Simulation summary

Calculations on the band of the Mo-N stretch of NH bonded to Mo and N (one mode per cell) at the reacting site after the step O-MoCl4* + N2H4 → O-MoCl3(NHNH2)* + HCl (earlier: MoCl5 binds at O-H and loses Cl as HCl) on α-cristobalite SiO2(101) with a single-silanol density of 4.9 nm⁻² (supercell cross-section 1.6 nm²) with r2SCAN+rVV10 (remark: not checked against measurements; the product may have lower forms) yield an infrared band strength per cell for out-of-plane polarisation of 2.5 km/mol.
With ωB97M-V/SMD//B3LYP-D4, we obtain for the second transition state of OH⁻-induced Si-Ge bond cleavage, with N(CH3)4⁺ present, in the SiGe cluster model Si(OH)3-GeH3 in aqueous solution (3 further explicit waters, etchant at 1 mol/L, its parts already together, associative path; at this point: Si-Ge breaks) a bond order (Wiberg) of the Si–Ge linkage to the departing fragment of 0.39, a charge of the central Si in Knizia's intrinsic atomic orbital scheme of 1.79 e and an IAO atomic charge on the departing Ge atom of -0.26 e.
Calculations on the reaction Sr-O + NH3 → Sr-NH2 + H-O of one molecule with one Sr-O bond in SrTiO3 in non-crystalline form (for one 2.41 Å bond chosen for a low-energy transition state, attacked Sr bonded to 7 O, leaving O bonded to 2 Ti and 1 Sr at 106° and 159° to that bond) with transition-state theory on r2SCAN+rVV10 (remark: not checked against measurements; a learned potential made the glass; other bonds change too; includes the molecule's move from another atom, where it may react more easily; rough, as the saddle's unstable mode wasn't resolved; the attacked bond doesn't fully break; no tunnelling or back reaction) yield a log10 of the pre-exponential factor in s⁻¹ at 25 °C, including the zero-point contribution of 14.7, a log10 of the pre-exponential factor in s⁻¹ at 400 °C, including the zero-point contribution of 13.6 and a log10 of the pre-exponential factor in s⁻¹ at 900 °C, including the zero-point contribution of 13.3.
Calculations on wurtzite-type GaN with magnesium substituted on 12.5% and molybdenum on 4.17% of the cation sites (zero pressure, single Ga40Mg6Mo2N48 SQS realization, uniform (no nucleation or domain walls) switching through the layered hexagonal structure) with r2SCAN+rVV10 yield an average anion displacement during polarization switching, measured against the cations of 1.254 Å and an anion effective charge Z_eff averaged over its displacement of -3.00 e.
With DFT-r2SCAN, we obtain for cobalt substituting for hafnium (CoHf) in t-hafnium(IV) oxide (remark: this charge state isn't settled) a Co–O nearest-neighbour bond length for charge +7 of 1.74 Å, a Δr(Co) from the lattice site, q = +7 of 0.37 Å, a Co–O nearest-neighbour bond length for charge +6 of 1.72 Å, a Δr(Co) from the lattice site, q = +6 of 0.57 Å, a Co–O nearest-neighbour bond length for charge +4 of 1.81 Å and a Δr(Co) from the lattice site, q = +4 of 0.44 Å.
Calculations on a Zn atom (bonded to 4 O; 3.91 Å from the defect) at interstitial H (charge -1; as H on metal; nearest metals In at 1.8 Å, In at 2.3 Å, Ga at 2.4 Å, Ga at 2.7 Å and Ga at 3.1 Å) in amorphous phase of In-Ga-Zn-O with 1:3:2 cation stoichiometry with DFT-r2SCAN (remark: such values missed their lab check; a learned potential made the glass; usually not the lowest form at this charge; includes a lasting rearrangement of the glass; the sign means little, as η is near 1) yield a C_Q (e²qQ/h) of ⁶⁷Zn of -23.8 MHz and a η (EFG) of 0.93.
Calculations on the aqueous oxidation of the Si-C bond in Si(OH)F2-CH2SiH3, a cluster model of SiC or SiCO, by peracetic acid (1 M etchant, +3 explicit H2O, multi-step oxidation) with LC-ωPBE-D3(BJ)/SMD//B3LYP-D4 (remark: this method missed its lab check; in ωB97M-V/SMD it lies below a neighboring minimum, so is no barrier from that side) yield an activation free energy ΔG‡ from the isolated reactants to TS1 at 25 °C (H transfer with formation of the Si-O bond) of 50.1 kJ/mol.
With DD-PBE0 on HSE06 geometries, we obtain for a phosphorus–yttrium defect pair (PGe–YGe) in α-quartz germanium(IV) oxide (P3121, trigonal) (defect charge +1, electron spin 1/2, point symmetry ~C1) (remark: a lower, rearranged state exists) a spin population summed over all Ge atoms of -0.01 electrons, a spin population summed over all O atoms of 1.01 electrons, a spin population summed over all P atoms of 0.00 electrons and a spin population summed over all Y atoms of -0.01 electrons.